Simulation summary

When tricadmium silicate(110) (space group P42/mcm) is calculated with DFT (r2SCAN), the IP is 5.09 eV. We ran DFT (r2SCAN) on the (0001) surface of Ba3(AsO4)2 (space group R-3m) and found that its IP is 4.88 eV. We ran DFT (r2SCAN) on RhLuO3 perovskite(121) and found that its IP is 5.20 eV. We ran DFT (r2SCAN) on GaScO3(11-20) (space group P63cm) and found that its IP is 6.68 eV. We ran r2SCAN+rVV10 on lithium gallate(101) (space group Pnma) and found that its IP is 4.87 eV. When PbCaS2(10-14) (space group R-3m) is calculated with r2SCAN+rVV10, the IP is 4.47 eV. We ran DFT (r2SCAN) on cubic barium fluoride(111) and found that its IP is 7.63 eV. When perovskite lanthanum indate(121) is calculated with DFT (r2SCAN), the IP is 6.01 eV. We ran r2SCAN+U on VAl2O4(110) (space group P4122) and found that its IP is 3.82 eV. We ran r2SCAN+rVV10 on the (010) surface of Cs2CdTe2 (space group Ibam) and found that its IP is 3.76 eV. When IrNaS2(0001) (space group P-3m1) is calculated with DFT (r2SCAN), the IP is 1.76 eV. We ran DFT (r2SCAN) on Hf2CN4(011) (space group Immm) and found that its IP is 5.50 eV. We ran r2SCAN+rVV10 on lithium gallium selenide(11-20) (space group P3m1) and found that its IP is 5.21 eV. When AgIn5Hf2B8O24(0001) (space group R-3) is calculated with DFT (r2SCAN), the IP is 5.83 eV. When Sn4ZrGaLuO13(101) (space group C2/m) is calculated with DFT (r2SCAN), the IP is 6.93 eV. We ran DFT (r2SCAN) on vanadium pentoxide(001) (space group P4/n) and found that its IP is 8.50 eV. When Bi2Pb2O4Se(001) (space group I4/mmm) is calculated with r2SCAN+rVV10, the IP is 3.71 eV. When Nb2CaSe4(010) (space group Pbcm) is calculated with DFT (r2SCAN), the IP is 1.45 eV. When VMg2N3(100) (space group Cmc21) is calculated with r2SCAN+rVV10, the IP is 4.37 eV. When V3GaFe2O12(01-1) (space group P-1) is calculated with r2SCAN+U, the IP is 7.37 eV. We ran DFT (r2SCAN) on RhBa24Sb5I30(100) (space group C2/m) and found that its IP is 4.28 eV. We ran DFT (r2SCAN) on In14Mg9GeS32(110) (space group Cmm2) and found that its IP is 6.11 eV. We ran r2SCAN+rVV10 on YRbS2(10-14) (space group R-3m) and found that its IP is 4.82 eV. When Lu2Si4CN6(010) (space group P21/c) is calculated with DFT (r2SCAN), the IP is 3.94 eV. When AlScHgSiO6(100) (space group C2) is calculated with DFT (r2SCAN), the IP is 6.68 eV. When MgCu2SiTe4(001) (space group I-42m) is calculated with r2SCAN+rVV10, the IP is 4.87 eV. We ran DFT (r2SCAN) on the (11-20) surface of YSc3C3 (space group R3c) and found that its IP is 2.42 eV. We ran DFT (r2SCAN) on TaNaN2(10-14) (space group R-3m) and found that its IP is 4.22 eV. We ran DFT (r2SCAN) on the (13-1) surface of Cu2ThTi2O7 (space group C2/m) and found that its IP is 4.94 eV. When yttrium borate(10-14) (space group R-3c) is calculated with DFT (r2SCAN), the IP is 6.17 eV. When the (112) surface of CsCdIn2As3 (space group P42/mmc) is calculated with DFT (r2SCAN), the IP is 4.32 eV. When Ba3GeO5(101) (space group I4/mcm) is calculated with DFT (r2SCAN), the IP is 4.32 eV.